Calculated properties

When tetragonal ScGa2AlN4 (space group P-42m) is calculated with r2SCAN, the total (electronic + ionic) dielectric constant is 10.4.